Calculated properties

[DFT (r2SCAN)] V3Fe [Pm-3n], -0.75% biaxial strain in the (001) plane: theoretical band gap = 0.0 eV
[PET-OMat-S (machine-learned potential)] monoclinic NiBi2 [C2/m], +2.4% strain along the [001] axis, no transverse cell relaxation: wavenumber of the lowest-lying optical phonon at the Brillouin zone centre (negative if imaginary) = 53.18 cm^-1